DFT results

Q: What does r2SCAN-D4//ωB97X-D3(BJ) give for the gas-phase dissociative ionization e⁻ + AlMe2(AsH3) → AlMe2 + AsH3⁺ + 2 e⁻ (remark: not checked against measurements)?
A: The thermochemical threshold energy at 0 K is 10.09 eV.

Task: estimate the HSE06 hybrid DFT result for an interstitial As atom (As$_{\mathrm{i}}$) in normal spinel magnesium aluminate (Δμ$_i$ = 0 for all elements, relative to the elemental phases) (remark: a lower state may be missing; an unsure finite-size correction; not checked against measurements).
Answer: formation energy with Fermi level at valence band top (charge +5) -5.84 eV

Q: What does ωB97M(2)//PBE0-D3(BJ) give for the gas-phase reaction ScCl2Br → ScCl2 + Br (remark: not checked against measurements)?
A: The bond dissociation enthalpy at 298 K is 430.7 kJ/mol.

Q: What does rev-vdW-DF2 on r2SCAN+rVV10 geometries give for individual Y atom on a free-standing 1H-WS$_2$ membrane with a hole of one W atom and the six S atoms bonded to it (remark: the same calculation in r2SCAN+rVV10 missed its lab check; the empty opening is metastable)?
A: The binding energy (at its deepest site, against the free atom, positive if bound) is 8.01 eV, the energy relative to the free atom (at the transition state for passing through) is -7.64 eV, the energy relative to an adatom on the pristine sheet (at its deepest site) is -6.09 eV and the energy relative to an adatom on the pristine sheet (at the transition state for passing through) is -5.71 eV.

Q: What does DLPNO-CCSD(T)/CBS//B3LYP-D4 plus ωB97M-V/SMD solvation give for the aqueous cleavage of the Si-H bond of Si(SiH3)2(OH)-H (a cluster model of silicon) by HF2⁻ (3 further explicit waters, etchant at 1 mol/L, associative path) (remark: this method missed its lab check; the change with temperature is unreliable)?
A: The log10 of the Eyring rate per bond in s⁻¹ (80 °C, 1 mol/L of etchant) is 2.6.

Q: What does rev-vdW-DF2 give for CH$_3$NH$_2$ adsorbed on the (110) facet of Al$_3$Ta with Al as the terminating layer?
A: The shortest bond from adsorbate N to surface Al is 2.08 Å, the C-H bond length within the adsorbate is 1.10 Å, the C-N bond length within the adsorbate is 1.49 Å and the N-H bond length within the adsorbate is 1.03 Å.

Q: What does r2SCAN meta-GGA give for a Ga atom (bonded to 4 O; 2.22 Å from the defect) at interstitial H (charge -1; as a hydroxyl; nearest metals Ga at 2.2 Å, Ga at 2.3 Å, Ga at 2.6 Å, Zn at 2.7 Å and Ga at 2.8 Å) in a-InGaZnO$_4$ (cooling rate 270 K/ps) (remark: not checked against measurements; a learned potential made the glass; metals trap two of the electrons, and in HSE06 such forms are almost never as stable as charge +1; includes a lasting rearrangement of the glass; without the cell's charged background, about 0.2 eV higher per unit of positive charge; with the core hole its sign may differ)?
A: The initial-state Ga 1s binding-energy shift (relative to its element's mean in the defect-free film) is -0.25 eV and the initial-state Ga 1s binding-energy shift (relative to the same atom without the defect) is 0.02 eV.

Task: estimate the PBE0-D3(BJ)//ωB97X-D3(BJ) result for the electron-induced dipolar dissociation of gaseous FeCl(CO) into Cl⁻ and Fe(CO)⁺ (remark: not checked against measurements).
Answer: thermochemical threshold energy at 0 K 8.01 eV

Task: estimate the r2SCAN+rVV10 result for initially bare wurtzite ZnO(10$\bar{1}$0) in which 1.5 O per nm² have been substituted by S (periodic surface cell, 1.34 nm² in area).
Answer: mean Bader charge (added S bonded to 3 Zn) -0.90 e and mean S-Zn bond length (added S bonded to 3 Zn) 2.255 Å

Task: estimate the GGA-PBEsol result for the band of the symmetric As-H stretch of AsH2 bonded to Si (mixed with the Si-H stretch of SiH bonded to three Si; one mode per cell) at the reacting site after the step AsH3(g) → AsH2* + H* (at two bonded surface atoms (bare Si and bare Si)) on otherwise H-covered Si(110) (1.3 nm² cell) (remark: not checked against measurements; the product may have lower forms; rough, from few k-points).
Answer: infrared intensity (per cell, summed over both in-plane directions) 160 km/mol

Q: What does ωB97M-V/SMD//B3LYP-D4 give for Si–N bond cleavage by HF together with H$_3$O⁺ in the silicon nitride cluster model Si(NHSiH$_3$)$_2$(NH$_2$)-NHSiH$_3$ in aqueous solution (3 additional explicit water molecules, 1 M preassociated etchant, associative pathway) (remark: this method missed its lab check; the change with temperature is unreliable; probably overstates the barrier, as another protonated group would leave first; ωB97M-V's Si-N barriers are far below those from measured etch rates)?
A: The Gibbs energy barrier at 80 °C (largest rise from the reactants or any minimum reached first) is 30.6 kJ/mol and the log10 of the Eyring rate per bond in s⁻¹ (80 °C, 1 mol/L of preassociated etchant) is 8.3.

Task: estimate the rev-vdW-DF2//PBE0-D3(BJ) result for the gas-phase reaction CH3NH2 → CH2NH + H2 (remark: not checked against measurements).
Answer: reaction enthalpy at 298 K 102.0 kJ/mol

Q: What does PBEsol on r2SCAN geometries give for an extra Cu atom in amorphous La2O3 (mean over cells' lowest sites) (remark: not checked against measurements; a learned potential made the glass; a charge between them is left out, as it didn't stay on the guest)?
A: The transition level above valence band (+1/-1) is 2.57 eV.

Q: What does transition-state theory on ωB97M-V//r2SCAN+rVV10 give for the reaction aniline → NHPh* + H* (by N-H scission) on amorphous Al$_2$O$_3$ with 7.2 OH per 100 Å² of surface (lateral cell area 1.11 nm², under 10 Pa of gas) (remark: r2SCAN+rVV10 missed its lab check on sticking probabilities; one patch of a glass that a learned potential made; other bonds change too; the product can fall back, so it assumes a further step that takes 1 s; the slab has a lower form; with estimated vibrations)?
A: The log10 of the net rate per site in s⁻¹, ignoring competing reactions (150 °C) is -8.2, the log10 of the net rate per site in s⁻¹, ignoring competing reactions (250 °C) is -7.1, the log10 of the net rate per site in s⁻¹, ignoring competing reactions (350 °C) is -8.0 and the log10 of the net rate per site in s⁻¹, ignoring competing reactions (450 °C) is -8.9.

Q: What does ωB97M-V//ωB97X-D3(BJ) give for gaseous CFCCF (remark: not checked against measurements; a ground state's spin is unsure)?
A: The adiabatic ionization energy is 8.98 eV.

Task: estimate the HISS result for a near-interface O vacancy with added NH, for a-Al$_2$O$_3$ on a-InGaZnO$_4$ (distance from interface 1 into the amorphous Al$_2$O$_3$: 0.6 Å) (remark: one site in one model; the passivant doesn't stay bonded at the defect; not checked against measurements).
Answer: binding energy (positive if bound) relative to a free NH radical (charge 0 before and after) 7.37 eV